Computed values

compound & symmetry & theory & average volume per atom [Å^3/atom] \\
\hline
InO (indium(II) oxide) & No. 139 & SCAN & 18 \\